Relaxed structures from a DFT study of gaseous GaCl2(hmds); name: (bis(trimethylsilyl)amido)dichlorogallium

They can include metastable forms and fragments. An ion may have rearranged or come apart. Learned potentials proposed many of the starting structures.

The neutral form of GaCl2(hmds) (6 C, 2 Cl, 1 Ga, 18 H, 1 N and 2 Si atoms, singlet), relaxed in ωB97X-D3(BJ):
30
pbc="F F F"
Ga -1.262 1.622 1.251
Cl -0.488 3.561 1.683
Cl -3.217 1.248 2.01
C 2.083 -1.269 0.746
Si 0.311 -0.928 1.231
C -0.714 -2.473 1.011
C 0.227 -0.378 3.025
N -0.325 0.391 0.307
Si -0.165 0.724 -1.385
C -1.526 1.954 -1.79
C 1.492 1.492 -1.775
C -0.391 -0.84 -2.382
H 2.16 -1.562 -0.313
H 2.713 -0.378 0.898
H 2.5 -2.091 1.349
H -0.7 -2.815 -0.035
H -1.763 -2.282 1.29
H -0.337 -3.295 1.642
H 0.63 -1.152 3.697
H -0.813 -0.196 3.351
H 0.814 0.54 3.194
H -1.512 2.226 -2.857
H -2.523 1.539 -1.569
H -1.407 2.899 -1.231
H 2.317 0.804 -1.533
H 1.57 1.754 -2.842
H 1.637 2.412 -1.185
H -0.316 -0.626 -3.46
H -1.376 -1.293 -2.189
H 0.38 -1.587 -2.138

The cation of GaCl2(hmds) (6 C, 2 Cl, 1 Ga, 18 H, 1 N and 2 Si atoms, charge +1, doublet), relaxed in ωB97X-D3(BJ):
30
pbc="F F F"
Ga -0.072 0.404 -2.395
Cl 1.445 -0.53 -3.488
Cl -1.641 1.623 -3.042
C -1.744 -1.992 -1.494
Si -0.701 -1.515 -0.027
C 0.819 -2.571 0.144
C -1.673 -1.289 1.531
N -0.02 0.087 -0.515
Si 0.709 1.449 0.426
C 1.65 2.397 -0.872
C -0.781 2.369 1.047
C 1.792 0.732 1.745
H -1.15 -2.096 -2.42
H -2.202 -2.98 -1.326
H -2.568 -1.282 -1.669
H 1.447 -2.251 0.988
H 0.493 -3.608 0.334
H 1.424 -2.57 -0.775
H -2.091 -2.262 1.835
H -1.049 -0.923 2.36
H -2.516 -0.596 1.387
H 2.455 1.798 -1.327
H 0.994 2.792 -1.669
H 2.126 3.283 -0.42
H -0.429 3.288 1.546
H -1.351 1.78 1.78
H -1.45 2.665 0.226
H 1.228 0.104 2.451
H 2.613 0.137 1.317
H 2.244 1.556 2.321

The anion of GaCl2(hmds) (6 C, 2 Cl, 1 Ga, 18 H, 1 N and 2 Si atoms, charge -1, doublet), relaxed in ωB97X-D3(BJ):
30
pbc="F F F"
Ga -1.646 0.442 2.055
Cl -0.601 1.535 3.745
Cl -2.967 2.021 1.071
C -0.172 -2.304 -1.335
Si -1.125 -0.812 -0.671
C -1.346 0.405 -2.09
C -2.836 -1.478 -0.261
N -0.383 -0.099 0.698
Si 1.195 0.573 0.712
C 1.149 2.45 0.673
C 2.207 -0.017 2.181
C 2.223 0.06 -0.792
H 0.754 -2.026 -1.858
H -0.808 -2.857 -2.047
H 0.091 -2.989 -0.512
H -1.975 1.241 -1.744
H -1.838 -0.072 -2.955
H -0.385 0.822 -2.43
H -3.523 -0.679 0.055
H -3.257 -1.957 -1.162
H -2.794 -2.232 0.541
H 2.167 2.874 0.686
H 0.64 2.791 -0.244
H 0.592 2.849 1.534
H 3.22 0.42 2.153
H 1.731 0.261 3.132
H 2.306 -1.115 2.148
H 3.174 0.62 -0.757
H 2.468 -1.013 -0.773
H 1.738 0.288 -1.754

The neutral form of GaCl(hmds) (6 C, 1 Cl, 1 Ga, 18 H, 1 N and 2 Si atoms, doublet), relaxed in ωB97X-D3(BJ):
29
pbc="F F F"
Ga 1.858 -1.585 1.142
Cl 1.725 -1.766 3.315
C 0.761 0.199 -2.623
Si 1.154 0.655 -0.852
C 3.021 0.775 -0.685
C 0.423 2.332 -0.453
N 0.589 -0.538 0.282
Si -1.086 -0.731 0.742
C -2.218 -0.391 -0.711
C -1.359 -2.506 1.274
C -1.512 0.413 2.156
H 1.21 0.93 -3.315
H -0.321 0.175 -2.814
H 1.171 -0.794 -2.868
H 3.524 -0.165 -0.964
H 3.411 1.561 -1.353
H 3.326 1.04 0.341
H 0.694 2.641 0.569
H 0.811 3.09 -1.152
H -0.675 2.341 -0.529
H -2.026 -1.092 -1.537
H -3.264 -0.528 -0.389
H -2.125 0.633 -1.1
H -2.42 -2.666 1.527
H -1.102 -3.208 0.463
H -0.77 -2.77 2.166
H -1.383 1.469 1.87
H -0.858 0.211 3.018
H -2.557 0.274 2.479

The cation of GaCl(hmds) (6 C, 1 Cl, 1 Ga, 18 H, 1 N and 2 Si atoms, charge +1, singlet), relaxed in ωB97X-D3(BJ):
29
pbc="F F F"
Ga 1.111 -1.925 -0.117
Cl 2.1 -3.715 -0.192
C 0.001 1.404 -2.357
Si 1.07 0.819 -0.962
C 2.528 -0.206 -1.592
C 1.637 2.195 0.141
N 0.228 -0.42 -0.02
Si -1.226 -0.565 0.982
C -2.731 -0.223 -0.042
C -1.112 -2.38 1.474
C -1.091 0.554 2.453
H 0.551 2.118 -2.991
H -0.891 1.925 -1.974
H -0.337 0.572 -2.993
H 2.222 -1.049 -2.245
H 3.201 0.396 -2.224
H 3.181 -0.584 -0.78
H 2.258 1.826 0.971
H 2.228 2.929 -0.43
H 0.776 2.73 0.572
H -2.785 -0.879 -0.925
H -3.646 -0.378 0.553
H -2.741 0.821 -0.391
H -1.953 -2.68 2.12
H -1.164 -3.064 0.604
H -0.204 -2.608 2.066
H -1.073 1.611 2.143
H -0.18 0.354 3.038
H -1.959 0.422 3.119

The anion of GaCl(hmds) (6 C, 1 Cl, 1 Ga, 18 H, 1 N and 2 Si atoms, charge -1, singlet), relaxed in ωB97X-D3(BJ):
29
pbc="F F F"
Ga 1.133 -0.952 2.498
Cl 1.861 1.252 3.204
C 3.157 0.063 -0.048
Si 1.345 0.468 -0.364
C 1.164 2.34 -0.31
C 1.019 -0.049 -2.158
N 0.339 -0.358 0.734
Si -1.308 -0.66 0.47
C -2.232 0.812 -0.273
C -1.633 -2.127 -0.677
C -2.194 -1.06 2.087
H 3.797 0.555 -0.8
H 3.335 -1.024 -0.107
H 3.468 0.413 0.949
H 1.367 2.688 0.714
H 1.872 2.829 -1.001
H 0.144 2.651 -0.586
H -0.009 0.182 -2.48
H 1.71 0.481 -2.837
H 1.178 -1.133 -2.287
H -1.838 1.092 -1.263
H -3.305 0.578 -0.389
H -2.14 1.691 0.386
H -2.714 -2.325 -0.782
H -1.217 -1.95 -1.681
H -1.154 -3.033 -0.27
H -2.075 -0.239 2.813
H -1.795 -1.976 2.552
H -3.273 -1.208 1.908
